DFT results

BLYP+D3(BJ) run on 3C-SiC in F-43m, neutral H interstitial, 54-atom cell, Si-rich (remark: doubtful: it includes the strain energy of another functional's geometry) finished: ΔE_f = 3.0 eV
LDA run on SnGe3 in P-4m2, no. 115, neutral Li interstitial, supercell size: 32 atoms, chemical potential limit: Sn-rich finished: ΔE_f = -0.2 eV
PBE run on w-boron nitride, neutral O interstitial, supercell size: 36 atoms, chemical potential limit: B-rich (remark: doubtful: it includes the strain energy of another functional's geometry) finished: ΔE_f = 7.0 eV
PBEsol run on ZnMgO2 in P3m1, no. 156, neutral Mg-site vacancy, (0001) biaxial strain ε = -4.5%, 36-atom cell, relative to the pure elements finished: ΔE_f = 8.3 eV
PBEsol run on rocksalt hafnium nitride in Fm-3m, no. 225, neutral N-site vacancy, supercell size: 32 atoms, chemical potential limit: Hf-rich (remark: doubtful) finished: ΔE_f = -0.4 eV
PBEsol run on KRb3H2F2 in I4/mmm, no. 139, neutral F-site vacancy, supercell size: 32 atoms, reference: pure elements finished: ΔE_f = 6.0 eV
PET-OMAD-S (machine-learned potential) run on Ti2MgO4 in I41/amd, no. 141, neutral Ti-site vacancy, supercell size: 28 atoms, reference: pure elements finished: ΔE_f = 1.8 eV
r2SCAN+D3(BJ) run on Mo3WS6Se2 in Cm, no. 8, neutral S-site vacancy (site 2 of 6), supercell size: 24 atoms, reference: pure elements finished: ΔE_f = 3.6 eV
PBE run on Co3Ti3GeSi2 in P31m, no. 157, neutral Si-site vacancy, supercell size: 27 atoms, reference: pure elements finished: ΔE_f = 3.5 eV
PET-OMat-S+D3(BJ) (machine-learned potential) run on MgScSe2I in I-4m2, neutral I vacancy, 25-atom cell, from the pure elements finished: ΔE_f = 2.9 eV
MACE-MPA-0 (machine-learned potential) run on NbO (niobium monoxide) in Pm-3m, no. 221, neutral Nb-site vacancy, supercell size: 24 atoms, chemical potential limit: O-rich finished: ΔE_f = -2.7 eV
PBEsol run on epsilon-tantalum nitride in P-62m, no. 189, neutral N-site vacancy, supercell size: 36 atoms, chemical potential limit: Ta-rich finished: ΔE_f = 1.0 eV